First-principles data

[HSE06] SnS(001) surface (P4/nmm), t_film = 17.2 Å: theoretical E_gap = 1.22 eV; vs expt.: bulk SnS (orthorhombic, Pnma): band gap 1.08 eV (single crystal, 300 K, indirect, optical absorption)
[HISS] NbRu3Co2Al4(110) surface (P4mm), t_film = 8.5 Å: theoretical E_gap = 0.00 eV